Q: What does PBEsol give for Ti3Rh in Cmcm?
A: The density of states within about 0.2 eV of the Fermi level is 1.010 states/eV per atom, the shear modulus (Hill average) is 63.21 GPa, the Young's modulus (Hill average) is 167.2 GPa, the Poisson's ratio (Hill average) is 0.323, the longitudinal speed of sound in a polycrystal is 5.987 km/s and the transverse speed of sound in a polycrystal is 3.062 km/s.

Task: estimate the PBEsol result for Ta2Ti3 in C2/m.
Answer: formation energy 0.08 eV per atom

Task: estimate the PET-OMAD-S (machine-learned potential) result for Ga2AlP3 in Cm (+2% biaxial strain in the (010) plane, other dimensions held).
Answer: energy relative to the unstrained cell 9.403 meV/atom and mean in-plane stress, positive in tension 3.576 GPa

Task: estimate the HSE06 result for Ba2SbSiAs in P2_1/m (remark: doubtful).
Answer: density of states within about 0.2 eV of the Fermi level 0.120 states/eV per atom

Task: estimate the PET-OMat-S (machine-learned potential) result for Hg3TeSe2 in Cmc2_1 (-1% axial strain in the [001] direction).
Answer: volume 32.6 Å³ per atom

Q: What does r²SCAN give for Y3RhAgPdGa3 in P-6 (+1.5% axial strain in the [11-20] direction)?
A: The volume is 19.9 Å³ per atom.

Q: What does r²SCAN give for Zr6GaSi in P-6m2?
A: The formation energy is -0.36 eV per atom.

Task: estimate the PBEsol result for cubic Laves phase PuNi2.
Answer: spin polarisation near the Fermi level 80.97 % and largest spin moment on one atom 4.566 μB